Calculations on the Fm3̄m SrF₂ (111)/Pm3̄m RuAl (111) interface with r2SCAN+rVV10 (remark: this method missed its lab check) yield an out-of-plane electronic dielectric constant of the film of 2.18.

Calculations on the Ga₂AsSb (110)/Cr₃Ge interface with r²SCAN yield a specific interface energy γ_i of 1.78 J m⁻².